DFT results

Q: What does RPBE//r²SCAN+rVV10 give for the reaction Mg* + F* + Hacnac(g) → Mg(acnac)* + HF(g) (acnac = 4-iminopent-2-en-2-olate) at a top Mg atom (originally bonded to 5 F) on MgF₂(110) facet (surface area of 1.58 nm² per cell) (remark: not checked against measurements)?
A: The reaction energy of the ligand's uptake is 0.65 eV.

Q: What does RPBE on rescaled r²SCAN geometries give for a freestanding 1.07 nm (001) film of titanium disilicide (TiSi₂) (Cmcm, orthorhombic) (6 atomic layers thick, [1-10] transport direction, T = 300 K) (remark: not checked against measurements)?
A: The ballistic-limit G/W is 4.07 G₀/nm, the area-specific ballistic conductance G_bal/A is 0.292 ×10¹⁵ S/m², the ballistic conductance per area normalized to the bulk value is 1.23 and the conductivity relative to bulk at the same constant relaxation time is 1.41.

Task: estimate the r²SCAN+rVV10 result for one He atom in amorphous SnO₂ network (guest stationary in the most stable position of one cell, its centre 2.34 Å from the nearest atom of the empty glass, nearest guest–host pair He–O at 2.39 Å) (remark: a learned potential made the glass).
Answer: guest harm. vib. freq. (highest, glass fixed) 390 cm⁻¹, 2nd highest harmonic frequency of the guest (host atoms fixed) 340 cm⁻¹ and ω_harm of the guest (3rd highest mode, fixed host) 280 cm⁻¹

Q: What does DFT-PBEsol give for off-center Cl on Al's site in ReAl6 (Cmcm) (8e sublattice of Al) (remark: not checked against measurements; a lower pair with a displaced host atom isn't counted)?
A: The formation energy above that of the most favorable Cl site, at the Al-rich extreme where the formation energy of a native defect falls to zero is 1.61 eV, the formation energy above that of the most favorable Cl site, at the Re-rich extreme where the formation energy of a native defect falls to zero is 0.48 eV and the formation energy relative to the most stable Cl site, at the midpoint of the chemical potential range is 0.69 eV.